Simulation summary

Task: estimate the GGA-PBEsol result for Si impurity at the fcc-Cu Σ13(431)[-111] STGB (areal solute density 1/0.98 nm⁻²) (remark: the same calculation in r2SCAN missed its lab check).
Answer: segregation energy at the most stable site, relative to a substitutional site in bulk Cu (negative = favorable segregation) -0.36 eV